{"compound": "silicon (100) (clean p(2×2) buckled-dimer starting surface, added chlorine coverage 10.2 nm⁻²)", "system": "one impact of a neutral 25 eV Ar atom, incident along the normal, aimed at a point 0.1 Å from the middle of the widest gap between the top atoms, on a line that passes 0.29 Å from Cl 1.1 Å below the top and 0.60 Å from Si 3.0 Å below the top, slab at 0 K, depths below the host's highest atom, negative above it", "method": "r2SCAN molecular dynamics", "remark": "one trajectory, not a mean", "ΔE_pot(t = 350.9 fs) [eV]": 12.58, "ΔE_pot(t = 434.9 fs) [eV]": 10.61}
{"compound": "rearranged form of amorphous SiO2 with F", "system": "one impact of a neutral 15 eV Ar atom, incident along the normal, aimed at a point 0.1 Å from the highest Si atom, on a line that passes 0.89 Å from F 0.8 Å above the top and 0.10 Å from Si 0.4 Å below the top, slab at 0 K, depths below the host's highest atom, negative above it", "method": "r2SCAN molecular dynamics", "remark": "the total energy wasn't well conserved; one trajectory, not a mean; a learned potential made the glass", "ΔE_pot(t = 1.3 fs) [eV]": -0.01, "ΔE_pot(t = 8.9 fs) [eV]": 0.10, "ΔE_pot(t = 16.7 fs) [eV]": 1.39, "ΔE_pot(t = 25.5 fs) [eV]": 4.56, "ΔE_pot(t = 39.3 fs) [eV]": 5.10, "ΔE_pot(t = 65.9 fs) [eV]": 9.70}